First-principles data

With HSE06, we obtain for MgHgC4N4S4 (space group I-4) (in the unit cell of CdHgC4N4S4) a calculated energy gap of 3.54 eV.
With GW (G₀W₀@r²SCAN), we obtain for Cd2ZnS3 (space group P63mc) a calculated direct band gap of 2.490 eV.
With PET-OMat-S (machine-learned potential), we obtain for kesterite Ag2ZnSiS4 a minimum optical phonon frequency ω_min at the Γ point (imaginary modes negative) of 34.30 cm-1.
With r²SCAN, we obtain for CaLu2SbN (space group P4/mmm) (on the lattice of CaLa2SbN) a ⟨d_NN⟩ of 2.701 Å and a Lu-site bond length averaged over the 2 nearest neighbours of 2.533 Å.
With PET-MAD-S 1.6 (machine-learned potential), we obtain for Sn2Ge2Te7Se (space group P1) an average volume per atom of 35.7 Å³ per atom.
With r²SCAN, we obtain for Sn4S2Se5Te (space group P3m1) a calculated energy gap of 0.00 eV.
With HSE06, we obtain for BiAlF6 (space group R-3) (on the lattice of BiGaF6) a calculated direct band gap of 7.256 eV.
With r²SCANh, we obtain for C3S2 (space group Cmce) (at 0.5 GPa) a calculated direct band gap of 2.694 eV.